compound & case & functional & Eckart-barrier tunneling enhancement factor at the highest saddle point at 100 °C & Eckart-barrier tunneling enhancement factor at the highest saddle point at 200 °C & Eckart-barrier tunneling enhancement factor at the highest saddle point at 300 °C & Eckart-barrier tunneling enhancement factor at the highest saddle point at 400 °C \\
\hline
reaction of GeCl$_4$ with CH$_3$C(O)OH to form GeCl$_3$OC(CH$_3$)(O) and HCl in the gas phase & - & ωB97M-V//ωB97X-D3(BJ) & 1.2 & 1.1 & 1.1 & 1.1 \\
vapor-phase ligand-exchange reaction of Hf(N(CH$_3$)$_2$)4 with SiH$_2$Cl$_2$ to Hf(N(CH$_3$)$_2$)3Cl + SiH$_2$ClN(CH$_3$)$_2$ & - & ωB97M-V//ωB97X-D3(BJ) & 1 & 1 & 1 & 1 \\
gas-phase OA reaction Rh(hfac)(CO) + H$_2$O ⟶ RhH(hfac)(OH)(CO) & hfac: hexafluoroacetylacetonate & ωB97M-V//ωB97X-D3(BJ) & 2 & 1.5 & 1.4 & 1.3 \\
gas-phase oxidative addition Ir(hfac)(CO)$_2$ + SiH$_2$Cl$_2$ -> IrH(SiHCl$_2$)(hfac)(CO)$_2$ (hfac = hexafluoroacetylacetonate) & hfac: hexafluoroacetylacetonate & ωB97M-V//ωB97X-D3(BJ) & 1 & 1 & 1 & 1 \\